{"formula": "added Rh atom in a-ZrO2", "case": "in charge state 0, mean value across supercells", "xc": "r2SCAN meta-GGA", "remark": "a learned potential made the glass", "Bader charge of Rh (at the transition state of migration) [e]": 0.23, "net spin moment (at the transition state of migration) [μB]": 1, "distance from Rh to its nearest atom (at the transition state of migration) [Å]": 2.04, "strain energy of the glass (at the transition state of migration) [eV]": 2.22}
{"formula": "α-quartz silica", "sg": "P3221, trigonal", "case": "Cr interstitial (Cr_i)", "xc": "r2SCAN meta-GGA", "remark": "a lower state may be missing; the guest may have taken a host atom's site", "unpaired electrons (charge -2)": 4, "local moment on the Cr atom (charge -2, in its PAW sphere) [μB]": 3.23}
{"formula": "N at the Σ3 (110) twist grain boundary in bcc W", "case": "one solute atom per 0.85 nm²", "xc": "RPBE", "remark": "only its sign in r2SCAN was checked against measurements", "Rice-Wang change in the work of separation per solute atom (negative if embrittling) (solute at its most stable site on either fracture surface) [eV]": -1.79}
{"formula": "Mo3Si", "sg": "Pm-3n", "case": "Sn on Mo's site, rich limits set by the pure elements or spontaneous vacancies, ignoring other compounds", "xc": "RPBE on r2SCAN geometries", "remark": "not checked against measurements", "solution energy (Mo-rich, Sn from bulk Sn) [eV]": 3.22, "solution energy (Si-rich, Sn from bulk Sn) [eV]": 2.81}
{"formula": "wurtzite cadmium selenide", "case": "Li interstitial (Li_i)", "xc": "r2SCAN+rVV10 with HSE06 band edges", "remark": "a lower state may be missing", "highest stable charge [e]": 1, "lowest stable charge [e]": 0.00}
{"formula": "the aqueous cleavage of the Si-N bond of Si(OH)3-N(CH3)SiH3 (a cluster model of SiCN) by water", "case": "3 further explicit waters, in pure water, associative path", "xc": "LC-ωPBE-D3(BJ)/SMD//B3LYP-D4", "remark": "this method missed its lab check; ωB97M-V's Si-N barriers are far below those from measured etch rates", "Gibbs energy barrier at 25 °C (largest rise from the reactants or any minimum reached first) [kJ/mol]": 81.3, "log10 of the Eyring rate per bond in s⁻¹ (25 °C, in pure water)": -1.5}
{"formula": "an extra Ir atom in organosilicate glass (SiCOH) with one methyl group to each Si", "case": "charge -1, mean over cells' lowest sites", "xc": "r2SCAN meta-GGA", "remark": "the glass is a bond-switching model", "Bader charge of Ir [e]": -0.49, "net spin moment [μB]": 0.0}
{"formula": "amorphous phase of In-Ga-Zn-O with 1:2:1 cation stoichiometry", "case": "hydroxyl's H at an O vacancy holding two H (charge +2)", "xc": "HSE06 on r2SCAN geometries", "remark": "such values missed their lab check, which had only other elements; a learned potential made the glass; some sites include a lasting rearrangement of the glass", "size of the quadrupole coupling C_Q of ²H (mean over 8 sites) [MHz]": 0.230, "size of the quadrupole coupling C_Q of ²H (lowest of 8 sites) [MHz]": 0.137, "size of the quadrupole coupling C_Q of ²H (highest of 8 sites) [MHz]": 0.307, "scatter (1σ) of the size of the quadrupole coupling C_Q of ²H (over 8 sites) [MHz]": 0.058}